Relaxed structures from a DFT study of As substituting for Si at the coincidence interface of Si-terminated NiSi2(111) with Ta-terminated WC-type TaN(0001)

They can include metastable forms and reference structures, such as a clean host or a free molecule. Learned potentials proposed many of the starting structures, and made any amorphous part.

A periodic cell (AsN36Ni35Si69Ta48), relaxed in r2SCAN with the first 45 atoms held:
189
Lattice="9.52 3.2978 0 -7.616 6.5957 0 0 0 26.9676" pbc="T T T"
Si 3.81 4.396 0.139
N -1.902 5.495 21.661
N 4.791 1.666 21.769
N 1.925 2.19 21.811
N -0.964 2.732 21.757
N 6.663 3.867 21.811
N 0.955 4.912 21.769
N -4.764 6.065 21.757
N -7.614 6.595 21.839
N 5.684 6.611 21.769
N 2.842 7.132 21.811
N 0.023 7.69 21.757
N 3.81 4.396 21.869
Ta -2.245 3.911 23.131
Ta -0.358 5.991 23.131
Ta -3.103 6.585 23.131
Ta 6.404 2.234 23.228
Ta 0.64 3.231 23.228
Ta 4.386 7.724 23.228
Ta -1.256 1.156 23.312
Ta -5.983 7.106 23.312
Ta 1.533 8.225 23.312
Ta 3.572 2.708 23.351
Ta 5.392 5.034 23.351
Ta 2.467 5.447 23.351
Si -1.953 3.098 25.421
Si 5.538 3.337 25.393
Si 2.029 3.43 25.393
Si 3.864 6.422 25.393
Si -7.614 6.595 25.382
Si -3.953 6.738 25.421
Si 0.2 6.65 25.421
Ni -1.902 5.495 25.767
Ni 0.037 2.178 26.053
Ni -5.744 5.476 26.053
Ni 0.002 8.833 26.053
Ni 3.757 2.24 26.371
Ni 5.704 5.428 26.371
Ni 1.97 5.52 26.371
Si -3.798 4.416 26.811
Si -0.019 4.393 26.811
Si -1.889 7.677 26.811
Si 1.878 1.098 26.934
Si 7.633 4.372 26.934
Si 1.92 7.719 26.934
Si -1.89 5.487 1.295
Si 0.014 2.185 1.436
Si -5.699 5.49 1.436
Si 0.022 8.784 1.434
Si 3.822 2.205 1.625
Si 1.94 5.481 1.628
Si 5.716 5.468 1.626
Ni -3.785 4.434 2.229
Ni -0.03 4.364 2.233
Ni -1.84 7.654 2.232
Ni 1.891 1.068 2.298
Ni 7.672 4.364 2.296
Ni 1.922 7.724 2.302
Ni 3.828 4.383 2.448
Si -1.908 3.283 3.046
Si -3.77 6.602 3.04
Si 0.035 6.559 3.049
Si 1.895 3.277 3.068
Si 5.757 3.263 3.065
Si -7.591 6.585 3.111
Si 3.838 6.611 3.065
Si 1.936 1.073 4.624
Si -3.773 4.411 4.58
Si 0 4.354 4.585
Si 7.668 4.369 4.622
Si -1.829 7.654 4.584
Si 1.941 7.69 4.627
Si 3.846 4.371 4.699
Ni -1.916 3.265 5.381
Ni 1.919 3.274 5.383
Ni 5.767 3.257 5.378
Ni 0.069 6.531 5.385
Ni -7.57 6.581 5.45
Ni -3.742 6.614 5.37
Ni 3.853 6.587 5.381
Si -5.629 5.48 6.143
Si 0.035 8.739 6.146
Si 0.017 2.207 6.165
Si 3.847 2.195 6.189
Si -1.862 5.467 6.178
Si 1.967 5.459 6.209
Si 5.732 5.454 6.203
Si 5.756 3.246 7.726
Si -1.886 3.28 7.735
Si 1.944 3.29 7.73
Si 0.05 6.528 7.738
Si -7.552 6.575 7.745
Si -3.71 6.578 7.734
Si 3.875 6.553 7.723
Ni -5.595 5.432 8.414
Ni 0.034 8.74 8.422
Ni 0.042 2.232 8.453
Ni 3.861 2.202 8.487
Ni -1.841 5.447 8.471
Ni 5.725 5.444 8.538
Ni 1.983 5.445 8.552
Si 1.929 1.037 9.167
Si 7.686 4.368 9.163
Si 1.956 7.682 9.155
Si -3.659 4.365 9.435
Si 3.857 4.381 9.428
Si -1.821 7.57 9.407
Si 0.007 4.446 9.458
Si -5.62 5.421 10.684
Si 0.052 8.796 10.73
Si 0.097 2.264 10.768
As 3.889 2.183 10.946
Si 5.745 5.432 10.904
Si 1.983 5.472 10.92
Ni 1.865 1.007 11.43
Ni 7.76 4.371 11.383
Ni 1.993 7.763 11.377
Ni -3.769 4.214 11.811
Ni -1.748 7.824 11.812
Ni 0.15 4.448 11.865
Ni 3.85 4.418 11.961
Si 1.926 9.872 12.347
Si -1.636 3.028 12.386
Si 3.696 6.651 12.434
Si 0.253 6.884 12.37
Si 1.941 3.117 12.482
Si 5.989 3.466 12.491
Si -1.936 5.561 12.451
Si -4.399 6.258 12.587
Ta 8.177 4.393 14.422
Ta 1.614 8.198 14.447
Ta 1.585 0.6 14.46
Ta 2.535 5.451 14.543
Ta 3.52 2.777 14.557
Ta 0.56 3.313 14.589
Ta -2.306 3.87 14.627
Ta -5.053 4.444 14.598
Ta 5.337 4.98 14.559
Ta -0.304 5.987 14.614
Ta -3.111 6.666 14.631
Ta -1.251 8.742 14.594
N 9.513 3.301 15.923
N 1.901 2.226 15.99
N -0.999 2.731 16.014
N 6.639 3.845 15.983
N 3.8 4.403 16.028
N -4.766 6.088 16.023
N 2.862 7.13 15.99
N 0.033 7.679 16.02
N 4.769 1.679 16.066
N 0.957 4.932 16.053
N -1.91 5.499 16.076
N 5.688 6.594 16.066
Ta 1.576 0.56 17.428
Ta 8.243 4.391 17.422
Ta 1.592 8.25 17.426
Ta 6.354 2.204 17.461
Ta 3.484 2.756 17.465
Ta 0.626 3.292 17.457
Ta -2.232 3.843 17.47
Ta -5.088 4.408 17.462
Ta 5.388 4.946 17.466
Ta 2.537 5.499 17.462
Ta -0.313 6.047 17.468
Ta -3.179 6.609 17.473
N -0.003 0.002 18.889
N 4.76 1.666 18.906
N 1.904 2.196 18.904
N -0.955 2.733 18.893
N 6.665 3.855 18.903
N 3.805 4.399 18.921
N 0.961 4.939 18.902
N -1.906 5.498 18.889
N -4.777 6.056 18.896
N 5.696 6.591 18.906
N 2.847 7.147 18.904
N 0.012 7.705 18.894
Ta 6.356 2.211 20.35
Ta 0.64 3.284 20.349
Ta -2.23 3.838 20.317
Ta -0.305 6.045 20.316
Ta -3.178 6.608 20.318
Ta 1.582 0.554 20.36
Ta 3.495 2.755 20.382
Ta 8.249 4.393 20.359
Ta 5.386 4.948 20.382
Ta 2.541 5.49 20.381
Ta 4.427 7.698 20.35
Ta 1.592 8.247 20.36

A periodic cell (AsN36Ni35Si69Ta48), relaxed in r2SCAN with the first 45 atoms held:
189
Lattice="9.52 3.2978 0 -7.616 6.5957 0 0 0 26.9676" pbc="T T T"
Si 3.81 4.396 0.139
N -1.902 5.495 21.661
N 4.791 1.666 21.769
N 1.925 2.19 21.811
N -0.964 2.732 21.757
N 6.663 3.867 21.811
N 0.955 4.912 21.769
N -4.764 6.065 21.757
N -7.614 6.595 21.839
N 5.684 6.611 21.769
N 2.842 7.132 21.811
N 0.023 7.69 21.757
N 3.81 4.396 21.869
Ta -2.245 3.911 23.131
Ta -0.358 5.991 23.131
Ta -3.103 6.585 23.131
Ta 6.404 2.234 23.228
Ta 0.64 3.231 23.228
Ta 4.386 7.724 23.228
Ta -1.256 1.156 23.312
Ta -5.983 7.106 23.312
Ta 1.533 8.225 23.312
Ta 3.572 2.708 23.351
Ta 5.392 5.034 23.351
Ta 2.467 5.447 23.351
Si -1.953 3.098 25.421
Si 5.538 3.337 25.393
Si 2.029 3.43 25.393
Si 3.864 6.422 25.393
Si -7.614 6.595 25.382
Si -3.953 6.738 25.421
Si 0.2 6.65 25.421
Ni -1.902 5.495 25.767
Ni 0.037 2.178 26.053
Ni -5.744 5.476 26.053
Ni 0.002 8.833 26.053
Ni 3.757 2.24 26.371
Ni 5.704 5.428 26.371
Ni 1.97 5.52 26.371
Si -3.798 4.416 26.811
Si -0.019 4.393 26.811
Si -1.889 7.677 26.811
Si 1.878 1.098 26.934
Si 7.633 4.372 26.934
Si 1.92 7.719 26.934
Si -1.909 5.494 1.295
Si -0.006 2.19 1.436
Si -5.72 5.498 1.436
Si 0.001 8.791 1.436
Si 3.796 2.212 1.627
Si 1.917 5.487 1.626
Si 5.694 5.478 1.628
Ni -3.81 4.446 2.231
Ni -0.053 4.37 2.233
Ni -1.867 7.662 2.232
Ni 1.863 1.074 2.303
Ni 7.647 4.373 2.3
Ni 1.898 7.729 2.297
Ni 3.803 4.392 2.448
Si -1.938 3.295 3.046
Si -3.799 6.614 3.049
Si 0.006 6.568 3.045
Si 1.869 3.286 3.069
Si 5.729 3.272 3.067
Si 3.81 6.621 3.067
Si 1.897 9.886 3.114
Si 1.881 1.083 4.631
Si -3.824 4.432 4.583
Si -0.046 4.367 4.585
Si 7.617 4.384 4.626
Si -1.878 7.67 4.583
Si 1.892 7.697 4.623
Si 3.796 4.388 4.698
Ni -1.972 3.287 5.379
Ni 1.871 3.287 5.384
Ni 5.715 3.274 5.383
Ni 0.017 6.544 5.376
Ni -3.796 6.636 5.386
Ni 3.802 6.604 5.383
Ni 1.889 9.879 5.456
Si -0.042 2.219 6.139
Si 3.793 2.219 6.206
Si -5.686 5.493 6.153
Si -1.916 5.486 6.183
Si 1.912 5.476 6.207
Si 5.678 5.474 6.206
Si -0.027 8.746 6.157
Si -1.962 3.311 7.739
Si 1.878 3.31 7.733
Si 5.68 3.271 7.724
Si -0.021 6.548 7.727
Si -3.789 6.61 7.739
Si 3.81 6.578 7.728
Si 1.885 9.871 7.756
Ni -0.035 2.232 8.388
Ni -5.668 5.453 8.435
Ni -0.072 8.73 8.44
Ni 3.802 2.239 8.543
Ni -1.93 5.493 8.48
Ni 1.919 5.47 8.546
Ni 5.648 5.467 8.541
Si 1.905 1.057 9.147
Si 7.579 4.353 9.146
Si 1.883 7.703 9.164
Si -3.746 4.395 9.432
Si 3.781 4.394 9.448
Si -0.068 4.534 9.445
Si -1.97 7.605 9.452
As -0.027 2.299 10.749
Si -5.709 5.463 10.74
Si -0.087 8.762 10.743
Si 3.773 2.229 10.919
Si 1.899 5.493 10.926
Si 5.664 5.481 10.902
Ni 1.817 1.069 11.402
Ni 7.623 4.312 11.396
Ni 1.888 7.771 11.384
Ni -3.878 4.306 11.805
Ni -2.011 7.773 11.833
Ni 3.794 4.417 11.899
Ni 0.081 4.517 11.942
Si -1.856 2.972 12.406
Si 5.806 3.4 12.444
Si -4.198 6.565 12.396
Si 3.606 6.68 12.446
Si 0.126 6.932 12.392
Si 1.882 9.848 12.375
Si 1.949 3.156 12.483
Si -1.945 5.505 12.48
Ta 1.608 0.603 14.432
Ta 8.197 4.391 14.428
Ta 1.621 8.19 14.44
Ta 3.546 2.781 14.561
Ta 0.585 3.305 14.589
Ta -2.284 3.867 14.644
Ta -5.036 4.443 14.585
Ta 5.356 4.973 14.552
Ta 2.551 5.441 14.55
Ta -0.299 5.975 14.632
Ta -3.124 6.652 14.627
Ta -1.248 8.742 14.583
N -7.612 6.594 15.912
N 1.917 2.219 15.985
N -0.982 2.726 16.022
N 6.65 3.841 15.983
N 3.814 4.399 16.03
N -4.758 6.085 16.019
N 2.879 7.13 15.981
N 0.038 7.676 16.02
N 4.779 1.671 16.061
N 0.969 4.926 16.058
N -1.9 5.503 16.082
N 5.694 6.594 16.061
Ta 1.584 0.556 17.422
Ta 8.252 4.387 17.422
Ta 1.6 8.247 17.422
Ta 3.493 2.752 17.465
Ta 0.635 3.287 17.458
Ta -2.224 3.842 17.473
Ta -5.081 4.405 17.457
Ta 5.397 4.944 17.464
Ta 2.547 5.496 17.463
Ta -0.303 6.045 17.472
Ta -3.172 6.605 17.472
Ta -1.254 8.797 17.458
N 4.766 1.664 18.905
N 1.91 2.193 18.903
N -0.948 2.731 18.894
N 6.671 3.853 18.902
N 3.812 4.397 18.921
N 0.968 4.937 18.904
N -1.901 5.497 18.89
N -4.772 6.054 18.893
N -7.613 6.596 18.887
N 5.701 6.59 18.905
N 2.853 7.146 18.902
N 0.018 7.704 18.894
Ta 6.359 2.21 20.349
Ta 0.643 3.283 20.349
Ta -2.226 3.837 20.317
Ta -0.302 6.044 20.317
Ta -3.175 6.607 20.317
Ta 4.43 7.697 20.349
Ta 1.585 0.553 20.358
Ta 3.498 2.754 20.382
Ta 8.252 4.391 20.358
Ta 5.39 4.947 20.381
Ta 2.544 5.489 20.381
Ta 1.595 8.246 20.358

A slab (AsN36Ni35Si69Ta48), relaxed in r2SCAN with the first 45 atoms held:
189
Lattice="9.52 3.2978 0 -7.616 6.5957 0 0 0 37.73" pbc="T T F"
N -1.901 5.497 13.609
N 4.792 1.668 13.718
N -0.963 2.733 13.705
N 0.956 4.913 13.718
N -4.764 6.067 13.705
N 5.685 6.612 13.718
N 0.023 7.691 13.705
N 0.003 0 13.788
N 1.926 2.192 13.76
N 6.664 3.868 13.76
N 3.811 4.398 13.818
N 2.843 7.133 13.76
Ta -2.244 3.912 15.079
Ta -0.357 5.992 15.079
Ta -3.102 6.586 15.079
Ta 6.405 2.235 15.177
Ta 0.641 3.232 15.177
Ta 4.386 7.726 15.177
Ta -1.255 1.158 15.26
Ta 3.573 2.709 15.299
Ta 5.392 5.036 15.299
Ta 2.468 5.448 15.299
Ta -5.982 7.107 15.26
Ta 1.534 8.226 15.26
Si 0.003 0 17.331
Si 5.538 3.339 17.341
Si 2.03 3.431 17.341
Si 3.864 6.423 17.341
Si -1.952 3.1 17.37
Si -3.952 6.74 17.37
Si 0.2 6.652 17.37
Ni -1.901 5.497 17.716
Ni 0.037 2.179 18.001
Ni -5.744 5.477 18.001
Ni 0.003 8.835 18.001
Ni 3.757 2.242 18.319
Ni 5.705 5.429 18.319
Ni 1.97 5.522 18.319
Si -3.797 4.417 18.76
Si -0.018 4.395 18.76
Si -1.888 7.679 18.76
Si 1.878 1.1 18.882
Si 7.633 4.373 18.882
Si 1.921 7.72 18.882
Si 3.811 4.398 19.055
As -7.612 6.596 4.542
Ta 1.635 0.569 6.493
Ta -1.304 1.132 6.493
Ta 6.367 2.208 6.506
Ta 3.522 2.751 6.517
Ta 0.635 3.281 6.506
Ta -2.247 3.858 6.505
Ta -5.09 4.411 6.506
Ta 5.382 4.973 6.516
Ta 2.528 5.472 6.517
Ta -0.308 6.018 6.505
Ta -3.148 6.618 6.505
Ta 1.581 8.198 6.492
N 0.003 0.001 7.942
N 4.777 1.659 7.977
N 1.916 2.206 7.989
N -0.953 2.755 7.983
N -3.82 3.307 7.977
N 6.657 3.854 7.989
N 3.811 4.398 7.992
N 0.955 4.932 7.978
N -1.901 5.498 7.974
N -4.751 6.048 7.983
N 2.859 7.136 7.989
N 0 7.691 7.983
Ta 1.589 0.552 9.394
Ta -1.267 1.1 9.394
Ta 6.354 2.204 9.397
Ta 3.497 2.752 9.411
Ta 0.639 3.293 9.397
Ta -2.222 3.848 9.388
Ta -5.08 4.401 9.397
Ta 5.394 4.95 9.41
Ta 2.542 5.494 9.411
Ta -0.312 6.045 9.388
Ta -3.17 6.601 9.388
Ta 1.59 8.246 9.394
N 4.767 1.661 10.847
N -0.949 2.741 10.843
N 0.962 4.939 10.847
N -1.901 5.498 10.82
N -4.764 6.051 10.843
N 5.704 6.595 10.847
N 0.01 7.701 10.843
N 0.003 0.001 10.855
N 1.912 2.197 10.859
N 6.667 3.855 10.858
N 3.811 4.398 10.871
N 2.854 7.143 10.859
Ta 1.587 0.554 12.312
Ta 6.358 2.21 12.296
Ta 3.499 2.755 12.329
Ta 0.643 3.286 12.296
Ta -2.226 3.84 12.257
Ta 8.251 4.394 12.312
Ta 5.39 4.95 12.329
Ta 2.543 5.49 12.329
Ta -0.304 6.044 12.257
Ta -3.173 6.607 12.257
Ta 4.432 7.697 12.296
Ta 1.593 8.245 12.312
Si -1.9 5.497 20.215
Si 0.003 2.197 20.357
Si -5.71 5.5 20.358
Si 0.006 8.795 20.357
Si 3.804 2.22 20.546
Si 1.93 5.494 20.546
Si 5.702 5.48 20.546
Ni -3.797 4.442 21.148
Ni -0.038 4.382 21.149
Ni -1.865 7.667 21.148
Ni 1.876 1.078 21.22
Ni 7.655 4.381 21.219
Ni 1.905 7.734 21.22
Ni 3.812 4.398 21.382
Si 0.004 0.001 22.035
Si -1.917 3.302 21.97
Si 1.875 3.287 21.993
Si 5.743 3.275 21.992
Si -3.791 6.609 21.969
Si 0.009 6.579 21.97
Si 3.819 6.631 21.993
Si -3.8 4.424 23.507
Si -0.018 4.387 23.507
Si 7.642 4.396 23.549
Si -1.876 7.68 23.507
Si 1.899 1.085 23.55
Si 3.814 4.398 23.638
Si 1.903 7.714 23.551
Ni -1.92 3.301 24.307
Ni 1.881 3.286 24.316
Ni 5.743 3.28 24.314
Ni -3.79 6.614 24.307
Ni 0.014 6.577 24.308
Ni 3.816 6.627 24.316
Ni 0.005 0.002 24.373
Si -0.016 2.206 25.116
Si 3.814 2.207 25.099
Si -5.693 5.512 25.115
Si -1.9 5.497 25.11
Si 1.913 5.493 25.101
Si 5.71 5.495 25.1
Si 0.009 8.775 25.116
Si 0.003 0.003 26.695
Si -1.909 3.304 26.658
Si 1.896 3.29 26.658
Si 5.731 3.295 26.657
Si -3.798 6.603 26.658
Si 0.005 6.59 26.659
Si 3.808 6.613 26.658
Ni -0.008 2.214 27.423
Ni 3.817 2.209 27.413
Ni -5.694 5.503 27.422
Ni -1.901 5.499 27.436
Ni 1.91 5.491 27.417
Ni 5.706 5.5 27.415
Ni -0.002 8.782 27.424
Si 1.891 1.102 28.213
Si -3.817 4.406 28.238
Si 0.002 4.388 28.242
Si 3.81 4.4 28.222
Si 7.626 4.388 28.215
Si -1.892 7.706 28.239
Si 1.912 7.712 28.215
Si 3.822 2.205 29.789
Si -5.726 5.515 29.85
Si -1.899 5.496 29.81
Si 1.91 5.485 29.791
Si 5.705 5.5 29.789
Si -0.002 2.173 29.852
Si 0.03 8.801 29.853
Ni 1.948 1.131 30.441
Ni 7.574 4.417 30.444
Ni 1.914 7.646 30.443
Ni -3.779 4.378 30.504
Ni 0.008 4.43 30.507
Ni 3.812 4.396 30.506
Ni -1.929 7.683 30.504
Si -1.884 3.274 31.212
Si 1.893 3.28 31.2
Si 5.739 3.297 31.2
Si -3.836 6.595 31.209
Si 0.015 6.624 31.214
Si 3.8 6.617 31.201

A slab (AsN36Ni35Si69Ta48), relaxed in r2SCAN with the first 45 atoms held:
189
Lattice="9.52 3.2978 0 -7.616 6.5957 0 0 0 37.73" pbc="T T F"
N -1.901 5.497 13.609
N 4.792 1.668 13.718
N -0.963 2.733 13.705
N 0.956 4.913 13.718
N -4.764 6.067 13.705
N 5.685 6.612 13.718
N 0.023 7.691 13.705
N 0.003 0 13.788
N 1.926 2.192 13.76
N 6.664 3.868 13.76
N 3.811 4.398 13.818
N 2.843 7.133 13.76
Ta -2.244 3.912 15.079
Ta -0.357 5.992 15.079
Ta -3.102 6.586 15.079
Ta 6.405 2.235 15.177
Ta 0.641 3.232 15.177
Ta 4.386 7.726 15.177
Ta -1.255 1.158 15.26
Ta 3.573 2.709 15.299
Ta 5.392 5.036 15.299
Ta 2.468 5.448 15.299
Ta -5.982 7.107 15.26
Ta 1.534 8.226 15.26
Si 0.003 0 17.331
Si 5.538 3.339 17.341
Si 2.03 3.431 17.341
Si 3.864 6.423 17.341
Si -1.952 3.1 17.37
Si -3.952 6.74 17.37
Si 0.2 6.652 17.37
Ni -1.901 5.497 17.716
Ni 0.037 2.179 18.001
Ni -5.744 5.477 18.001
Ni 0.003 8.835 18.001
Ni 3.757 2.242 18.319
Ni 5.705 5.429 18.319
Ni 1.97 5.522 18.319
Si -3.797 4.417 18.76
Si -0.018 4.395 18.76
Si -1.888 7.679 18.76
Si 1.878 1.1 18.882
Si 7.633 4.373 18.882
Si 1.921 7.72 18.882
Si 3.811 4.398 19.055
Ta 1.588 0.551 6.509
Ta -1.267 1.099 6.509
Ta 6.35 2.201 6.506
Ta 3.493 2.751 6.51
Ta 0.638 3.298 6.506
Ta -2.22 3.847 6.499
Ta -5.076 4.398 6.506
Ta 5.396 4.947 6.51
Ta 2.543 5.497 6.51
Ta -0.313 6.047 6.499
Ta -3.172 6.598 6.499
Ta 1.59 8.246 6.509
N 0.003 0.001 7.982
N 4.762 1.654 7.977
N 1.908 2.199 7.982
N -0.948 2.747 7.976
N 6.666 3.85 7.982
N 3.811 4.398 7.985
N 0.958 4.946 7.977
N -1.901 5.498 7.967
N -4.76 6.047 7.976
N 5.712 6.595 7.977
N 2.858 7.145 7.982
N 0.004 7.698 7.976
Ta 1.588 0.551 9.402
Ta -1.267 1.099 9.402
Ta 6.35 2.202 9.396
Ta 3.494 2.751 9.406
Ta 0.639 3.297 9.396
Ta -2.22 3.846 9.383
Ta -5.077 4.397 9.396
Ta 5.395 4.947 9.405
Ta 2.543 5.496 9.406
Ta -0.312 6.047 9.383
Ta -3.172 6.599 9.383
Ta 1.59 8.246 9.402
N 4.764 1.659 10.844
N -0.948 2.742 10.842
N 0.962 4.941 10.844
N -1.901 5.497 10.818
N -4.764 6.049 10.842
N 5.706 6.593 10.844
N 0.008 7.7 10.842
N 0.003 0.001 10.861
N 1.912 2.198 10.858
N 6.666 3.853 10.858
N 3.811 4.398 10.869
N 2.855 7.143 10.858
Ta 1.588 0.554 12.314
Ta 6.357 2.21 12.295
Ta 3.499 2.755 12.327
Ta 0.643 3.287 12.295
Ta -2.226 3.841 12.256
Ta 8.251 4.394 12.314
Ta 5.39 4.949 12.327
Ta 2.543 5.489 12.327
Ta -0.304 6.044 12.256
Ta -3.173 6.607 12.256
Ta 4.433 7.697 12.295
Ta 1.593 8.245 12.315
Si -1.9 5.497 20.213
Si 0.002 2.198 20.357
Si -5.709 5.499 20.357
Si 0.006 8.795 20.357
Si 3.804 2.222 20.546
Si 1.931 5.494 20.546
Si 5.7 5.479 20.546
Ni -3.796 4.44 21.149
Ni -1.867 7.668 21.149
Ni 1.875 1.08 21.217
Ni -0.037 4.383 21.15
Ni 7.652 4.38 21.218
Ni 1.907 7.734 21.218
Ni 3.811 4.397 21.388
Si 0.003 0.001 22.033
Si -1.916 3.301 21.97
Si 1.873 3.288 21.997
Si 5.741 3.274 21.997
Si -3.795 6.609 21.968
Si 0.009 6.582 21.969
Si 3.82 6.631 21.997
Si 1.895 1.089 23.546
Si -3.797 4.424 23.506
Si -0.02 4.392 23.506
Si 7.638 4.394 23.546
Si -1.881 7.678 23.505
Si 1.904 7.715 23.547
Si 3.812 4.399 23.645
Ni -1.918 3.298 24.311
Ni 1.874 3.29 24.327
Ni 5.741 3.276 24.327
Ni -3.799 6.614 24.311
Ni 0.014 6.584 24.311
Ni 3.819 6.631 24.327
Ni 0.003 0.003 24.369
Si -0.018 2.202 25.123
Si 3.805 2.205 25.101
Si -5.7 5.515 25.122
Si -1.903 5.499 25.096
Si 1.911 5.5 25.102
Si 5.712 5.493 25.101
Si 0.011 8.779 25.122
Si -3.805 6.603 26.65
Si 0.005 6.594 26.65
Si 0.001 0.003 26.678
Si -1.908 3.299 26.651
Si 1.892 3.294 26.662
Si 5.725 3.291 26.661
Si 3.811 6.612 26.662
Ni 3.807 2.205 27.427
Ni -1.903 5.499 27.424
Ni 1.911 5.498 27.427
Ni 5.71 5.493 27.427
Ni -0.01 2.2 27.453
Ni -5.705 5.509 27.451
Ni 0.008 8.786 27.453
Si 1.903 1.109 28.222
Si -3.802 4.396 28.22
Si 0 4.405 28.221
Si 3.808 4.398 28.217
Si 7.611 4.393 28.224
Si -1.908 7.693 28.221
Si 1.913 7.694 28.223
Si -0.001 2.2 29.816
Si 3.807 2.194 29.8
Si -5.706 5.497 29.816
Si -1.902 5.495 29.798
Si 1.906 5.5 29.8
Si 5.718 5.493 29.8
Si 0.002 8.79 29.816
Ni 1.912 1.104 30.497
Ni -3.8 4.392 30.503
Ni 0.002 4.405 30.504
Ni 3.809 4.396 30.495
Ni 7.61 4.399 30.499
Ni -1.908 7.691 30.503
Ni 1.908 7.686 30.497
Si -1.906 3.299 31.224
Si 1.907 3.301 31.215
Si 5.71 3.297 31.217
Si -3.803 6.597 31.224
Si 0.002 6.593 31.222
Si 3.812 6.592 31.216
As 0.001 0 31.489
